DFT results

Formula & Space group & Case & Method & Result \\
\hline
Ag2ZrCl6 & P-31m, trigonal & ion: Ag, by: vacancy & the learned potential PET-MAD (on structures that it relaxed and DFT didn't) & MLIP energy barrier for silver migration via the vacancy mechanism 0.29 eV; activation energy for silver migration in all three dimensions by the vacancy mechanism, from a machine-learned interatomic potential 0.34 eV \\
Ru Σ7(21-30) with B and P & - & - & VASP (PBEsol) & GB energy -0.595 J/m²; embrittling energy 0.491 eV per solute; grain boundary excess length 0.734 Å \\
CoSn2Ge & Cmce, orthorhombic & - & r²SCAN & largest local moment 0.91 μ_B; magnetic polarization J 0.00 T; abs(P(E_F)) 0.0 %; energy of the lowest non-ferromagnetic order relative to the ferromagnetic state -23 meV per magnetic atom \\
(112)-oriented ThNi2Sn2 surface & P4/nmm, tetragonal & - & RPBE & adsorption energy of atomic carbon at the GGA-RPBE level 1.79 eV \\
NaInI2 & R-3m, rhombohedral & - & HSE06 & theoretical direct band gap 2.84 eV \\
NaAlF4 & C2, monoclinic & - & r²SCAN & crystallographic density D_x 2.62 g/cm^3; energy above the convex hull of competing phases 33 meV atom⁻¹; E_coh per atom 4.94 eV atom⁻¹ \\
(001)-oriented Li2PbZnO4 surface & I-42m, tetragonal & - & r²SCAN+rVV10 & semi-local DFT ionization potential (IP) 4.62 eV; electron affinity (semilocal DFT) 3.46 eV \\
ThUAl6 & P-6m2, hexagonal & - & GGA-PBE & crystallographic density D_x 6.43 g/cm^3; energy above the convex hull of competing phases 29 meV atom⁻¹; E_coh per atom 4.39 eV atom⁻¹; DOS at E_F 1.33 per eV per atom \\